With RPBE//rev-vdW-DF2, we obtain for Co(iPr-amd)2 adsorbed on Co/Si-terminated CoSi(100) precovered with 20.5 Co per nm² (1.56 nm² cell, iPr-amd: N,N'-diisopropylacetamidinate) (remark: the same calculation in rev-vdW-DF2 missed its lab check on clean surfaces; may include the slab's own magnetism; close to its periodic image, so may depend on the cell's size; may be bound too weakly, as this method favours another spin) a change in E_ads with respect to the pristine surface (positive = less strongly bound) of -0.23 eV.
Calculations on SiH2I2 adsorbed on the Ni/Si-terminated (111) surface of NiSi precovered with 1.9 Me-amd per nm² (1.54 nm² cell, Me-amd: N,N'-dimethylacetamidinate) with rev-vdW-DF2 (remark: this method missed its lab check on clean surfaces; a pose with a barely broken bond is lower; an adsorbed state may be short-lived; it may split as it lands; the search may have missed a lower arrangement of the layer; the clean surface's cell may differ in width; it binds differently on the clean surface) yield a change in E_ads with respect to the pristine surface (positive = less strongly bound) of 0.02 eV.
With optB88-vdW//rev-vdW-DF2, we obtain for COOH adsorbed on Mo(110) precovered with 1.7 C6H6 per nm² (1.75 nm² cell) (remark: the same calculation in rev-vdW-DF2 missed its lab check on clean surfaces; the clean surface's cell may differ in width) a change in E_ads with respect to the pristine surface (positive = less strongly bound) of -0.08 eV.
With rev-vdW-DF2, we obtain for HI* on Cl-precovered Ru(0001), 6.9 Cl nm⁻² (in-plane cell area 1.02 nm²) (remark: this method missed its lab check on clean surfaces; an adsorbed state may be short-lived) a change in E_ads with respect to the pristine surface (positive = less strongly bound) of 0.48 eV.
With optB88-vdW//rev-vdW-DF2, we obtain for TiI4 adsorbed on the Si-terminated (111) face of C54-type TiSi2 after preadsorption of 17.6 H atoms per nm² (in-plane cell area 1.36 nm²) (remark: the same calculation in rev-vdW-DF2 missed its lab check on clean surfaces; the surface itself rearranges; it may split as it lands; an adsorbed state may be short-lived; the layer has a lower arrangement that the search missed; the search may have missed a lower arrangement of the layer; may include a further rebuilding of the surface; it binds differently on the clean surface) a change in E_ads with respect to the pristine surface (positive = less strongly bound) of 0.67 eV.
Calculations on AlI3(ads) on θ-CuAl2(001) (Al-term., 8.2 Cl/nm² preadsorbed) (in-plane cell area 1.46 nm²) with optB88-vdW//rev-vdW-DF2 (remark: the same calculation in rev-vdW-DF2 missed its lab check on clean surfaces; the surface itself rearranges; the layer rearranges into a higher form than its reference, and a lower one may exist; an adsorbed state may be short-lived; it binds differently on the clean surface) yield a change in E_ads with respect to the pristine surface (positive = less strongly bound) of 1.01 eV.
With r²SCAN+rVV10//rev-vdW-DF2, we obtain for SiHCl2 adsorbed on Si-terminated tetragonal WSi2(112) precovered with 4.8 CH3 per nm² (1.24 nm² cell) (remark: the same calculation in rev-vdW-DF2 missed its lab check on clean surfaces; the surface itself rearranges; the layer rearranges into a higher form than its reference, and a lower one may exist; an adsorbed state may be short-lived) a change in E_ads with respect to the pristine surface (positive = less strongly bound) of 0.89 eV.
With rev-vdW-DF2, we obtain for SiH3SiH2 adsorbed on F-precovered (17.7 nm⁻²) Si-terminated Mo3Si(110) (in-plane cell area 1.35 nm²) (remark: this method missed its lab check on clean surfaces; the surface itself rearranges; the layer rearranges into a higher form than its reference, and a lower one may exist; an adsorbed state may be short-lived; an adsorbate has partly split) a change in E_ads with respect to the pristine surface (positive = less strongly bound) of 3.39 eV.
With r²SCAN+rVV10//rev-vdW-DF2, we obtain for SiHCl3* on Si-terminated TaSi2(10-12) precovered by CH3* at 7.9 nm⁻² (in-plane cell area 1.53 nm²) (remark: the same calculation in rev-vdW-DF2 missed its lab check on clean surfaces; the surface itself rearranges; an adsorbed state may be short-lived; the layer has a lower arrangement that the search missed) a change in E_ads with respect to the pristine surface (positive = less strongly bound) of 0.01 eV.
Calculations on Rh(CH2CHCH2)(CO)2 on Rh(211) with 7.5 preadsorbed CO per nm² (in-plane cell area 1.07 nm²) with rev-vdW-DF2 (remark: this method missed its lab check on clean surfaces; the layer rearranges into a higher form than its reference, and a lower one may exist; it binds differently on the clean surface) yield a change in E_ads with respect to the pristine surface (positive = less strongly bound) of 1.62 eV.
With RPBE//rev-vdW-DF2, we obtain for TiCl4 adsorbed on Cl-precovered (10.0 nm⁻²) Al-terminated Al3Ti(110) (in-plane cell area 1.4 nm²) (remark: the same calculation in rev-vdW-DF2 missed its lab check on clean surfaces; the surface itself rearranges; an adsorbed state may be short-lived; the layer has a lower arrangement that the search missed; may include a further rebuilding of the surface; it binds differently on the clean surface) a change in E_ads with respect to the pristine surface (positive = less strongly bound) of 1.30 eV.
Calculations on CoCl adsorbed on Al/Co-terminated CoAl(110) precovered with 14.3 Al per nm² (0.91 nm² cell) with optB88-vdW//rev-vdW-DF2 (remark: the same calculation in rev-vdW-DF2 missed its lab check on clean surfaces; the surface itself rearranges; an adsorbed state may be short-lived; the program warned about an electronic state) yield a change in E_ads with respect to the pristine surface (positive = less strongly bound) of -0.79 eV.